DFT results

According to r²SCAN+rVV10, lanthanum gold oxide (LaAuO₃) (Pm3̄m) has a density of electronic states g(E) within roughly 0.2 eV on either side of the Fermi level of 0.146 states/eV per atom.
According to DFT-HSE06, Sr₃Ga₃Ge₂TaO₁₄ (P321) (+3% biaxial strain in the (0001) plane) has a m_e* of 0.41 m_0.
According to DFT-r2SCAN, zinc sulfide (ZnS) (P6₃mc) (+3% biaxial strain in the (0001) plane) has a strain perpendicular to the (0001) plane of -1.798 %.
At the DFT-HSE06 level, AgCs₂SiBr₅Cl (I4mm) shows an E_form of -1.18 eV per atom.
At the PBEsol+DMFT level, RhNi₇ intermetallic (Fm3̄m) shows a calculated E_g of 0.00 eV.
At the DFT-PBEsol level, PbScIO₆ (P312) shows a frequency of the lowest Γ-point optical mode (negative values denote imaginary frequencies) of 73.74 cm^-1, an average electronic part of the relative permittivity of 4.709 and a static refractive index n(0) averaged over directions of 2.170.
At the DFT-PBEsol level, KMoOsO6 (P-31c) (remark: doubtful) shows an average volume per atom of 15.5 Å³/atom.
At the N12 level, InFeRh₄Al₂ intermetallic (P4/mmm) (remark: not the ground state) shows a magnetic moment per atom of 0.49 μB per atom.